Simulation summary

Compound & Space group & Case & Theory & Remark & Result \\
\hline
gas-phase silylation reaction Ga(CH₃)₃ + SiH₂Cl₂ → Ga(SiHCl₂)(CH₃)₂ + CH₄ & - & - & ωB97M-V//ωB97X-D3(BJ) & not checked against measurements & reaction enthalpy at 298 K -27.1 kJ/mol; Gibbs energy of reaction at 100 °C and 1 bar -25.5 kJ/mol; Gibbs energy of reaction at 200 °C and 1 bar -24.3 kJ/mol; Gibbs energy of reaction at 300 °C and 1 bar -23.0 kJ/mol; Gibbs energy of reaction at 400 °C and 1 bar -21.5 kJ/mol \\
I + Tl system (two neutral atoms in free space) & - & lowest electronic state found, relative to the separate atoms & scalar-relativistic r2SCAN & not checked against measurements; lacks spin-orbit coupling, which matters here & interaction energy (2 Å apart) 3.519 eV; interaction energy (2.2 Å apart) -0.600 eV; interaction energy (2.4 Å apart) -2.552 eV \\
porous organosilicate glass (SiCOH) with two methyl groups to three Si (modelled as Si27C18O45H54) & - & one CH4 molecule & r2SCAN+rVV10 & not checked against measurements; the glass is a bond-switching model & solution energy at the lowest site (from the free gas, negative if bound, median over 5 cells) -0.25 eV; solution energy at the lowest site with zero-point energy (from the free gas, negative if bound, median over 5 cells) -0.21 eV \\
one Fe atom on free-standing monolayer 1H-MoS2 with two neighbouring empty S columns & - & - & RPBE on r2SCAN+rVV10 geometries & not checked against measurements; assumes that the spin changes freely; leaving the opening costs more & barrier to pass through the sheet from where it lands 1.79 eV \\
amorphous Si₃N₄ with NH₂ and NH surface densities of 4.3 and 4.3 nm⁻², respectively & - & C atom (in a molecule with no bond to the surface; bonded to H and 2 O) of intact adsorbed HCOOH, coverage 0.86 per nm² & r2SCAN ΔSCF on r2SCAN+rVV10 geometries & its lab check passed, but had no case like this; one small patch, and a learned potential made the glass; the surface is metastable, as it has a lower form; less sure, as electrons probably drifted into a level that the hole pulls down & core-level C 1s binding energy (from the vacuum level of the adsorbate-free surface, calibrated to one measured line) 292.96 eV \\
CH₃O adsorbed on Al/Ir-terminated IrAl(110) & - & 1.02 nm² cell & rev-vdW-DF2 & - & work function (1.0 per nm²) 4.60 eV; mean Bader charge per adsorbate (1.0 per nm²) -0.80 e; work function (2.9 per nm²) 3.58 eV; mean Bader charge per adsorbate (2.9 per nm²) -0.82 e; work function (3.9 per nm²) 3.29 eV; mean Bader charge per adsorbate (3.9 per nm²) -0.82 e \\
cleavage of fluorine from surface-bound Al(C₂H₅)F, with Al(C₂H₅) and F both staying adsorbed, on Al₃Ta(110) terminated by aluminum & - & - & optB88-vdW//rev-vdW-DF2 & this method puts whole depositions too far uphill & reaction energy (each species adsorbed separately) 0.67 eV \\
zinc-blende indium antimonide & - & Zr incorporated on the In sublattice, in the growth that favours it most, with chemical potentials relative to the elements of -1.38 eV for Zr and -0.1 eV for In & r2SCAN+rVV10 with HSE06 band edges + a hydrogenic model with r2SCAN's band mass & an unsure finite-size correction; not checked against measurements & formation energy with Fermi level at valence band top (charge 0) 1.86 eV \\
Heusler AlHfNi₂ & - & - & DFT (PBEsol) & not checked against measurements & product ρλ of resistivity and mean free path (constant mean free path) 9.29 ×10⁻¹⁶ Ω m² \\
a-InGaZnO₄ & - & In atom (bonded to 6 O at 2.10 to 2.24 Å), defect-free, quenched sample 3 & r2SCAN meta-GGA & such values missed their lab check, which had only other elements; a learned potential made the glass & quadrupole coupling C_Q of ¹¹⁵In -143 MHz; field-gradient asymmetry η 0.14 \\
a-Al₂O₃ with a surface OH coverage of 7.2 per nm² & - & aniline adsorbed, 1.11 nm² cell, gas at 10 Pa & transition-state theory on r2SCAN+rVV10 & not checked against measurements; one patch of a glass that a learned potential made; the slab has a lower form & log10 of the equilibrium fractional coverage by the intact molecule, ignoring reactions (250 °C) -1.1 \\
nickel disilicide & No. 225 & random vacancies on the Si sublattice, 2.9 per 100 lattice sites, or 4% of the Si sites & DFT (PBEsol) & - & density of states at the Fermi level 0.26 states/(eV atom) \\
H-covered 4H-SiC(0001) with bilayer steps, apart from the reacting sites & - & reaction CH3* + H* → CH4(g) (recombinative desorption) at two neighbouring atoms of a step's edge (C-CH3 and C-H), 2.62 nm² cell & r2SCAN+rVV10 & this method missed its lab check on barriers; a higher saddle may lie on the way; a spin crossing wasn't calculated; the saddle covers only part of the step & activation barrier 3.47 eV \\
wurtzite gallium nitride & - & F–H defect pair (F_N–Hᵢ), charge +1, atom: Ga with 3 N at 1.89 to 1.91 Å and 1 F at 1.93 Å, 1.9 Å from the defect & PBEsol ΔSCF on r2SCAN geometries & such values missed their lab check, which had only other elements & core-level Ga 2p binding-energy shift (relative to the perfect crystal) 0.95 eV \\
gaseous SiMe2Br⁺ & - & singlet, cation of: bromodimethylsilicon & ωB97X-D3(BJ) & - & Si-C distance (center to ligand) 1.820 Å; Si-Br distance 2.119 Å; Br-Si-C angle 118 degrees; C-Si-C angle 123 degrees \\
fluorine substituting for oxygen in amorphous indium gallium zinc oxide (In:Ga:Zn = 2:1:2) & - & at an O site originally bonded to Zn at 2.01 Å, In at 2.08 Å, In at 2.19 Å, In at 2.24 Å & HISS & a learned potential made the glass; not checked against measurements; one site in one model & reaction energy of filling the O vacancy (negative if favourable) (from ½F2, charge 0 when empty and +1 when filled, Fermi level at the conduction band minimum) -4.01 eV; reaction energy of filling the O vacancy (negative if favourable) (from ½F2, charge +2 when empty and +1 when filled, Fermi level at the conduction band minimum) -5.98 eV \\
reaction Ru(dmbd)(CO)3* → Ru(CO)3* + dmbd* on Ru(0001) precovered with 7.5 O per nm² & - & 1.59 nm² cell, dmbd: 2,3-dimethylbutadiene & harmonic transition-state theory on rev-vdW-DF2 & this method missed its lab check on clean surfaces' barriers; a lower path may have been missed; only an estimate, as no saddle converged; may be too fast, as any rise to the separated fragments isn't counted & log10 of the reaction probability per collision from the gas (300 °C, if the layer doesn't block it) -0.1 \\
cubic indium arsenide & No. 216 & Sn incorporated on the As sublattice & r2SCAN+rVV10 & this charge state isn't settled & Bader charge of the Sn atom (defect charge +1) -0.15 e \\
a-SiO₂ with a surface OH coverage of 4.1 per nm² & - & reaction O-H* + TiBr4 → O-TiBr3* + HBr, 1.45 nm² cell & r2SCAN+rVV10 & one patch of a glass that a learned potential made; the slab has a lower form & Bader charge of the reacting Ti atom at the transition state 1.99 e; Bader charge of the reacting Br atom at the transition state -0.64 e \\
gas-phase reaction BH2N(CH3)2 → BH2N(CH2)(CH3) + H & - & - & ωB97M(2)//PBE0-D3(BJ) & not checked against measurements & reaction enthalpy at 298 K 395.0 kJ/mol \\
cyclo[CCHCHCHCH] adsorbed on Al/Sc-terminated Al3Sc(111) precovered with 10.3 N per nm² & - & 1.16 nm² cell & RPBE//rev-vdW-DF2 & the same calculation in rev-vdW-DF2 missed its lab check on clean surfaces; the surface itself rearranges; may include a further rebuilding of the surface & formation energy (against CH4(g) and H2(g)) 5.71 eV; change in adsorption energy from the clean surface (positive if weaker) -0.74 eV \\
gas-phase reaction MoOF → MoO + F & - & - & optB88-vdW//PBE0-D3(BJ) & - & reaction enthalpy at 298 K 612.9 kJ/mol \\
c-silicon & - & As–F defect pair (As_Si–Fᵢ), charge 0, atom: As with 4 Si at 2.41 to 2.63 Å, part of the defect & PBEsol ΔSCF on r2SCAN geometries & such values missed their lab check; one k-point can split like atoms by about 0.3 eV & core-level As 3d binding-energy shift (relative to As on Si's site at charge +1) -0.67 eV \\
H/Si₀.₅Ge₀.₅(100)-(2×1) (two H per dimer, one on each atom) & - & reaction Si-H* + HfCl4 → Si-Cl* + HfHCl3, 1.22 nm² cell & HSE06-D3(BJ)//r2SCAN+rVV10 & r2SCAN+rVV10 missed its lab check on barriers; one random arrangement of the alloy & activation barrier (from the adsorbed state) 1.14 eV; transition-state energy (relative to the separated reactants) 0.39 eV \\